Formula	System	Theory	Remark	Transition-state energy (relative to the separated reactants) [eV]	Activation barrier (from the adsorbed state) [eV]
amorphous HfO2 with 6.7 OH/nm²	reaction O-[C3H9Si]* + InMe3 → O-InMe2* + [C3H9Si]Me (InMe3 = trimethylindium) at a full inhibitor layer of (dimethylamino)trimethylsilane (bound by SiMe3(NMe2) + H* → SiC3H9* + C2H7N; 2.5 per nm²), 1.19 nm² supercell	ωB97M-V//r2SCAN+rVV10	not checked against measurements; from a constrained structure, not a true saddle; one patch of a glass that a learned potential made	0.84	1.73